Crystal; Space group; Method; Volumetric mass density [g/cm^3]; ΔE vs. competing phases [meV per atom]; E_coh per atom [eV per atom]; Total DOS at the Fermi energy [per eV per atom]
cubic Y6Zn23; #225; r²SCAN; 6.82; 19; 2.37; 0.31
MgMnAlS4; Imma; r²SCAN; 2.91; 42; 4.13; 0.22